Computed values

Within PBEsol ΔSCF on r2SCAN+rVV10 geometries, a surface Hf atom (bonded to 6 O, and to O of the adsorbate; 1.6 Å below the adsorbate-free surface's top heavy atom) beside the adsorbed product of the step (O)2HfCl2* + H2O → (O)2HfCl(OH)* + HCl (earlier: HfCl4 binds at O-H and loses Cl as HCl, then the grafted group loses Cl as HCl to another O-H) on (-111)-oriented monoclinic HfO2 after surface hydroxylation (2.3 × 10¹⁴ terminal and 2.3 × 10¹⁴ bridging OH groups/cm²) (adsorbate coverage of 0.76 per nm²) (remark: its lab check passed, but had no case like this; its calibration, in a metal, may not carry over; the product may have lower forms; less sure for a transition metal in a compound) is found to have a core-level Hf 4f7/2 binding energy (from the vacuum level of the adsorbate-free surface, calibrated to one measured line) of 21.26 eV.